crystal, symmetry, method, remark, mean atomic volume [Å3/atom]
hexagonal TiAgGa, P63/mmc, MACE-MPA-0 (machine-learned potential), -, 16.4
SeO4, C2/c, r2SCAN+D3(BJ), not the ground state, 14.6
orthorhombic BeZn3SeTe3, Amm2, HSE06, -, 25.7
monoclinic RbInAs, C2/m, r²SCAN, -, 33.4